Computed values

When cubic SrF2 (space group Fm-3m, #225) is calculated with PBE+D3(BJ), the CBM effective mass is 0.50 mₑ.